* Ru monomer on Cu(100) with a quarter of the first-layer atoms replaced by Co: PBEsol (remark: the added element's arrangement is assumed) shortest distance to an Cu atom at the transition state of the lowest-barrier hop 2.26 Å, adatom height at the transition state of the easiest hop, relative to the clean surface's outermost atom 1.53 Å, Bader charge at the transition state for the most favourable hop -0.07 e, magnitude of the adatom's Hirshfeld spin moment at the transition state of the lowest-barrier hop 1.99 μB